First-principles data

| formula | case | theory | remark | result |
|---|---|---|---|---|
| dimerized Si(100) (2×1) precovered with one H per dimer atom and loaded with an additional 2.5 HCl per nm² | recoil ejection of Cl from the surface, kick along the outward normal to the Cl atom, which has 1 Cl-Si bond to the surface and is outermost, 1.18 nm² cell at 0 K, one trajectory after a recoil of 4.792 eV | r2SCAN molecular dynamics | - | Cl kinetic energy perpendicular to the surface at 10.2 fs 4.23 eV; Cl kinetic energy perpendicular to the surface at 22.09 fs 3.03 eV; Cl kinetic energy perpendicular to the surface at 35.26 fs 1.82 eV; Cl kinetic energy perpendicular to the surface at 57.26 fs 0.46 eV; Cl kinetic energy perpendicular to the surface at 118.86 fs 0.17 eV; Cl kinetic energy perpendicular to the surface at 190.52 fs 0.40 eV |
| β-Si3N4(0001) with 6.0 Cl and 6.0 NH per nm² | recoil ejection of Cl from the surface, kick along the outward normal to the Cl atom, which has 1 Cl-Si bond to the surface and is outermost, 1.50 nm² cell at 0 K, one trajectory after a recoil of 5.867 eV | r2SCAN molecular dynamics | the fragment may still share charge with the slab where its flight was stopped | Cl kinetic energy perpendicular to the surface at 10.3 fs 4.82 eV; Cl kinetic energy perpendicular to the surface at 20.8 fs 3.53 eV; Cl kinetic energy perpendicular to the surface at 32.8 fs 2.51 eV; Cl kinetic energy perpendicular to the surface at 46.3 fs 1.81 eV; Cl kinetic energy perpendicular to the surface at 64.3 fs 1.43 eV |